Simulation summary

According to r²SCAN, a Zn atom (bonded to 4 O; 2.35 Å from the defect) at interstitial H (charge +1; as a hydroxyl; nearest metals Zn at 2.4 Å, Ga at 2.4 Å, In at 2.6 Å, In at 2.6 Å and In at 2.7 Å) in amorphous multicomponent oxide with In, Ga and Zn cations in a mole ratio of 1:2:1 (remark: such values missed their lab check; a learned potential made the glass) has a C_Q (e²qQ/h) of ⁶⁷Zn of 24.8 MHz and a ηQ of 0.35.
At the HSE06 on r2SCAN geometries level, a Zn atom (bonded to 4 O; 3.24 Å from the defect) at an O vacancy holding one H (charge +1; as H on metal; the missing O was bonded to 2 In and 2 Zn; nearest metals Zn at 2.0 Å, Zn at 2.0 Å, In at 2.2 Å, In at 2.9 Å and Zn at 3.2 Å) in non-crystalline In-Zn oxide of metal composition In:Zn = 1:5 (remark: such values missed their lab check; a learned potential made the glass) shows a C_Q (e²qQ/h) of ⁶⁷Zn of 19.0 MHz.
At the r2SCAN with semicore states level, a Zn atom (bonded to 4 O at 1.96 to 2.06 Å) (the 2nd highest in coupling of 3 such) in non-crystalline Ga-Zn oxide of metal composition Ga:Zn = 1:5 (quenched structure 4, no defects) (remark: such values missed their lab check; a learned potential made the glass) shows a C_Q (e²qQ/h) of ⁶⁷Zn of 21.3 MHz.
At the HSE06 on r2SCAN geometries level, a Zn atom (bonded to 4 O; 3.13 Å from the defect) at an O vacancy (charge +2; the missing O was bonded to 2 In and 1 Zn; nearest metals Zn at 2.1 Å, In at 2.4 Å, In at 2.8 Å, Zn at 3.1 Å and Zn at 3.1 Å) in amorphous multicomponent oxide with In, Ga and Zn cations in a mole ratio of 2:1:3 (remark: such values missed their lab check; a learned potential made the glass; includes a lasting rearrangement of the glass) shows a C_Q (e²qQ/h) of ⁶⁷Zn of 18.5 MHz.